Computed values

Q: What does HSE06 hybrid DFT give for Ga5IrSc [P4/mmm, no. 123]?
A: The calculated bandgap is 0.0 eV.

Task: estimate the SevenNet-0 (machine-learned potential) result for CdAg2SiSSe3 [Cm, no. 8] (+2% biaxial strain parallel to (001)).
Answer: V/N 26 Å^3/atom